Computed values

B₅P₂AsSb₂ (Imm2) was studied in r²SCAN, where its calculated minimum direct energy gap equals 0.630 eV.

Al₃InPAs₃ (P3m1) was studied in PBEsol, where its calculated minimum direct energy gap equals 1.059 eV.

Within HSE06+D3, Kr (Im3̄m) is found to have a crystallographic density Dx of 2.511 g/cm^3, an average nearest-neighbor distance ⟨dNN⟩ of 4.160 Å, a unit-cell parameter a of 4.803 Å and a shortest distance between krypton and a neighbouring atom of 4.160 Å. As measured, Kr (solid, Fm-3m) has a density of 3.07 g/cm³ (solidified gas).

Within HSE06, YIn2AlAs4 (I4/mmm) is found to have a calculated band-gap energy of 0.0 eV.